Calculated properties

We ran HSE06 on monoclinic CaSF<sub>6</sub> in C2 and found that its calculated bandgap energy is 6.53 eV. We ran r2SCAN+SOC on Sn3Pb2Si3 in Amm2 and found that its DOS near E<sub>F</sub> (about ±0.4 eV) is 0.134 states/eV per atom. We ran r2SCAN on RhPdZnAl in P4mm (remark: doubtful) and found that its c-axis Drude plasma frequency is 4.691 eV. When cubic Sr<sub>3</sub>NF<sub>3</sub> in Pm-3m is calculated with optPBE-vdW, the mean atomic volume is 20.0 A^3/atom.